Calculated properties

## KLaRe2O6 (space group Pmn21)
HSE06 results
calculated band gap: 2.4 eV

## KTlBiF6 (space group P31c)
GW (G0W0 from HSE06) results
calculated band gap: 6.0 eV

## Sr2PbTe3 (space group Immm, No. 71)
HSE06 results
calculated band gap: 2.2 eV

## SrSiF6 (space group R-3)
PBE0 results
calculated band gap: 10.3 eV